Cd3Se2Te (10-10) (P63mc), 3.8 Å thick layer | r2SCAN meta-GGA | CBM depth below vacuum 3.66 eV